Formula	Symmetry	System	expt.	Functional	Remark	Result
Hf2TiCN2	Imm2	neutral N(C), 30-atom supercell, referenced to the pure elements	-	PET-MAD-S 1.6 (machine-learned potential)	-	E_f -1.45 eV
zinc-blende AlAs	F-43m	-	formation enthalpy = -116.32 kJ/mol (298.15 K)	PET-OMAD-S (machine-learned potential)	-	formation energy per atom -0.43 eV/atom
beta-Sn-type indium monoantimonide (100)	-	thickness t = 14.5 Å	-	PBE	-	surface energy γ 0.34 J/m^2
In2Al3PAs4	Imm2	-	-	PBE	-	m_e* 0.10 m_0
BiSbSe3	R3m	-	-	PET-MAD-S 1.6+D3(BJ) (machine-learned potential)	-	min. optical phonon freq. at Γ (imag. as negative) 45.62 cm-1
gallium(III) phosphate (GaPO4)	I-4	(100) facet, thickness t = 9.9 Å	-	HSE06	-	IP 9.76 eV
HfNF (110)	F-43m	thickness t = 5.4 Å	-	AM05	-	theoretical E_g 2.77 eV
Al2SeS	P63mc	2D sheet, 1L nanosheet	-	optB88-vdW	-	cleavage energy E_cl 0.34 J/m^2
Pb4SnS2Se3 (11-20)	R-3m	thickness t = 8.6 Å	-	SevenNet-0 (machine-learned potential)	-	surface energy γ 0.20 J/m^2
layered Li2MnO3	-	Pt(Li) (site 2 of 3), 1 of 12 replaced	-	revPBE	doubtful: it includes the strain energy of another functional's geometry	energy of substitution 5.99 eV
α-titanium nitride iodide	Pmmn	Cl(I), 1 of 8 replaced	-	MACE-MPA-0+D3(BJ) (machine-learned potential)	-	energy of substitution -0.89 eV
WTi3O8	Cmmm	Hf substituting for Ti (site 1 of 2), 1 in 6	-	PBEsol	-	density of electronic states g(E) within roughly 0.4 eV on either side of the Fermi level 0.440 states/eV per atom